First-principles data

* CrSb(0001)/Nb₃Pt(111): r2SCAN+rVV10 work per unit area to separate the interface into two free surfaces 3.82 J/m², shortest film–substrate distance 2.63 angstrom, work function of CrSb minus that of Nb₃Pt -0.627 eV
* Mg(0001)/MoGe₂(100), fit 3: r2SCAN+rVV10 work per unit area to separate the interface into two free surfaces 1.93 J/m², shortest film–substrate distance 2.53 angstrom, work function of Mg minus that of MoGe₂ -1.06 eV